{"formula": "LaCuAlSi2(100) surface", "sg": "I-4m2", "case": "slab thickness = 8.1 Å", "xc": "DFT-r2SCAN", "surface energy [J/m²]": 1.09}
{"formula": "CaMgGa3(100) surface", "sg": "I-4m2", "case": "slab thickness = 6.3 Å", "xc": "DFT-r2SCAN", "remark": "doubtful: the cells may differ in a second way, such as a distortion that only some of them made, so their differences needn't come from the stated change", "surface energy [J/m²]": 1.03}
{"formula": "BaTlAs", "sg": "P3m1", "case": "(11-20) surface, 9.2 Å film", "xc": "DFT-r2SCAN", "surface energy [J/m²]": 0.45}
{"formula": "LaPd4Sn2(001) surface", "sg": "P42/mnm", "case": "slab thickness = 4.2 Å", "xc": "MACE-MPA-0 (machine-learned potential)", "surface energy [J/m²]": 0.96}
{"formula": "ZrTiN(100) surface", "sg": "Pmmn", "case": "slab thickness = 9.5 Å", "xc": "DFT (LDA)", "remark": "doubtful: it includes the strain energy of another functional's geometry", "surface energy [J/m²]": 2.70}
{"formula": "ZrNiSi", "sg": "Imm2", "case": "(100) surface, 5.9 Å film", "xc": "MS1", "remark": "doubtful: it includes the strain energy of another functional's geometry", "surface energy [J/m²]": 2.28}
{"formula": "ZrMnGe2(100) surface", "sg": "P4/nmm", "case": "slab thickness = 11.2 Å", "xc": "HISS", "remark": "doubtful: it includes the strain energy of another functional's geometry", "surface energy [J/m²]": 1.56}
{"formula": "La4Ag3Cu", "sg": "P4/mmm", "case": "(110) surface, 10.5 Å film", "xc": "PET-OMAD-S (machine-learned potential)", "surface energy [J/m²]": 0.70}
{"formula": "Al2BP2As(11-20) surface", "sg": "P3m1", "case": "slab thickness = 5.5 Å", "xc": "TM", "remark": "doubtful: it includes the strain energy of another functional's geometry", "surface energy [J/m²]": 1.01}
{"formula": "NiPtBi2", "sg": "P-3m1", "case": "(11-20) surface, 6.4 Å film", "xc": "DFT-PBEsol", "surface energy [J/m²]": 0.91}
{"formula": "Zr2NbIn(110) surface", "sg": "P4/mmm", "case": "slab thickness = 5.0 Å", "xc": "HSE12s+SOC", "remark": "doubtful: it includes the strain energy of another functional's geometry", "surface energy [J/m²]": 1.73}
{"formula": "B11 TiAg(101) surface", "case": "slab thickness = 10.8 Å", "xc": "DFT (LDA)", "surface energy [J/m²]": 2.22}
{"formula": "YCu4(001) surface", "sg": "I4/mmm", "case": "slab thickness = 4.4 Å", "xc": "DFT (LDA)", "remark": "doubtful: it includes the strain energy of another functional's geometry", "surface energy [J/m²]": 1.67}
{"formula": "Ca2Ni2Zn", "sg": "Immm", "case": "(100) surface, 8.2 Å film", "xc": "rev-vdW-DF2", "remark": "doubtful: it includes the strain energy of another functional's geometry", "surface energy [J/m²]": 1.07}
{"formula": "YRhGe(110) surface", "sg": "Pnma", "case": "slab thickness = 7.2 Å", "xc": "DFT-r2SCAN", "surface energy [J/m²]": 1.73}
{"formula": "La3IrPd2Sn3(10-10) surface", "sg": "P-62m", "case": "slab thickness = 13.1 Å", "xc": "PET-OMat-S (machine-learned potential)", "surface energy [J/m²]": 0.84}
{"formula": "Ga5P3Sb2", "sg": "Imm2", "case": "(010) surface, 10.1 Å film", "xc": "MS-B86bl", "remark": "doubtful: it includes the strain energy of another functional's geometry", "surface energy [J/m²]": 0.48}
{"formula": "PdGeBi(100) surface", "sg": "C2/m", "case": "slab thickness = 17.5 Å", "xc": "DFT-HSE06", "remark": "doubtful: it includes the strain energy of another functional's geometry", "surface energy [J/m²]": 0.49}
{"formula": "CoAuSn6(11-20) surface", "sg": "R-3", "case": "slab thickness = 12.6 Å", "xc": "HSEsol", "remark": "doubtful: it includes the strain energy of another functional's geometry", "surface energy [J/m²]": 0.78}
{"formula": "Cs2TiBr5I", "sg": "I4mm", "case": "(100) surface, 15.3 Å film", "xc": "DFT-PBEsol", "surface energy [J/m²]": 0.09}
{"formula": "DyCo2Si2(100) surface", "sg": "I4/mmm", "case": "slab thickness = 7.7 Å", "xc": "SevenNet-l3i5 (machine-learned potential)", "surface energy [J/m²]": 1.77}
{"formula": "NbCoP(100) surface", "sg": "Pnma", "case": "slab thickness = 6.1 Å", "xc": "DFT-r2SCAN", "surface energy [J/m²]": 2.74}
{"formula": "Au2CuSn4(001) surface", "sg": "C2/m", "case": "slab thickness = 5.9 Å", "xc": "DFT-HSE06", "remark": "doubtful: it includes the strain energy of another functional's geometry", "surface energy [J/m²]": 0.47}
{"formula": "Nb8Ru(101) surface", "sg": "I4/mmm", "case": "slab thickness = 9.2 Å", "xc": "WC", "remark": "doubtful: it includes the strain energy of another functional's geometry", "surface energy [J/m²]": 2.88}